First-principles data

formula & space group & case & functional & remark & E_f [eV] \\
\hline
triclinic Zr7C2N5 & P-1, No. 2 & point defect V_{N}^{0} (site 1 of 3), 28-atom cell, from the pure elements & GGA-PBEsol & - & 3.23 \\
monoclinic Al7Mg2Ba3 & C2/m, No. 12 & point defect V_{Mg}^{0}, 36-atom cell, from the pure elements & HSE & doubtful: it includes the strain energy of another functional's geometry & 1.04 \\
rhombohedral VZr4Hf3N8 & R-3m, No. 166 & neutral vanadium on the Zr site (site 2 of 2), 32-atom cell, from the pure elements & SOGGA & doubtful: it includes the strain energy of another functional's geometry & 2.27 \\
Cd2HgS2Se & I-4m2 & neutral Hg-on-Cd antisite, 30-atom cell, from the pure elements & PET-MAD-S 1.6 (machine-learned potential) & - & 1.11 \\
tetragonal In5CoHf & P4/mmm, No. 123 & point defect V_{In}^{0} (12-fold site), 28-atom cell, from the pure elements & GGA-PBEsol & - & 0.26 \\
rhombohedral Bi4As3 & R-3m, No. 166 & point defect V_{Bi}^{0} (6-fold site), 28-atom cell, Bi-rich & r²SCAN+D4+SOC & doubtful: it includes the strain energy of another functional's geometry & 0.23 \\
tetragonal PdRu3Sc4 & P4/mmm, No. 123 & point defect V_{Pd}^{0}, 32-atom cell, from the pure elements & LDA & doubtful: it includes the strain energy of another functional's geometry & 2.54 \\
orthorhombic Hf2CaSrO6 & Imm2, No. 44 & point defect V_{O}^{0} (site 1 of 3), 30-atom cell, from the pure elements & r²SCAN+rVV10 & - & 7.17 \\
Pb7SnS4Se4 & P2/m & neutral Se vacancy, 32-atom cell, from the pure elements & HSE & doubtful: it includes the strain energy of another functional's geometry & 2.30 \\
Y10Ga3As3 & P-62m & neutral As vacancy, 32-atom cell, from the pure elements & MACE-MPA-0 (machine-learned potential) & - & 3.96 \\
rhombohedral SnGe3S2Se2 & R3m, No. 160 & point defect V_{Ge}^{0} (site 2 of 3), 32-atom cell, from the pure elements & GGA-PBEsol & - & 0.51 \\
In2Ga4BP7 & Cm & neutral P vacancy (site 5 of 7), 28-atom cell, from the pure elements & HSE & doubtful: it includes the strain energy of another functional's geometry & 1.97 \\
monoclinic Al3In5Sb8 & Cm, No. 8 & point defect V_{Sb}^{0} (site 6 of 8), 48-atom cell, from the pure elements & r²SCAN+rVV10 & doubtful: it includes the strain energy of another functional's geometry & 2.52 \\
rhombohedral Sn2AgTeSe3 & R-3m, No. 166 & point defect Te_{Sn}^{0} (next to 6 Se), 28-atom cell, from the pure elements & OFR2 & doubtful: it includes the strain energy of another functional's geometry & 1.32 \\
monoclinic SnZn6Ag6 & C2/m, No. 12 & point defect V_{Zn}^{0} (site 2 of 3), 26-atom cell, from the pure elements & GGA-PBEsol & - & 0.75 \\
cubic CaB12Sn & Fm-3m, No. 225 & point defect V_{Ca}^{0}, 56-atom cell, from the pure elements & GGA-PBEsol & - & 5.18 \\
Tl2BiAsTe4 & P2/m & neutral Tl vacancy (site 1 of 2), 32-atom cell, from the pure elements & MACE-MPA-0 (machine-learned potential) & doubtful: the cell's symmetry or starting geometry may have kept it from a lower structure & 0.60 \\
orthorhombic AlGaS3 & Pnma, No. 62 & point defect V_{Al}^{0}, 40-atom cell, from the pure elements & optB86b-vdW & doubtful: it includes the strain energy of another functional's geometry & 4.82 \\
monoclinic CuScCaSe3 & P21/m, No. 11 & point defect V_{Sc}^{0}, 24-atom cell, from the pure elements & GGA-PBEsol & - & 6.16 \\
monoclinic GeSiC3 & Cm, No. 8 & point defect Si_{Ge}^{0} (4-fold site), 30-atom cell, from the pure elements & OFR2 & doubtful: it includes the strain energy of another functional's geometry & -0.84 \\
trigonal Cd3Mg3STe5 & P3m1, No. 156 & point defect V_{Cd}^{0} (next to 4 Te), 48-atom cell, from the pure elements & GGA-PBEsol & doubtful & 2.40 \\
orthorhombic Al4Ga2AsSb5 & Pmm2, No. 25 & point defect Li_{i}^{0}, 24-atom cell, from the pure elements & r²SCAN & - & 0.30 \\
triclinic Sn4Cu5Au & P1, No. 1 & point defect V_{Sn}^{0} (site 2 of 4), 30-atom cell, from the pure elements & r²SCAN & - & -0.26 \\
orthorhombic HfZnMgO4 & Imma, No. 74 & point defect Zn_{Hf}^{0}, 28-atom cell, from the pure elements & GGA-PBEsol & - & 9.35 \\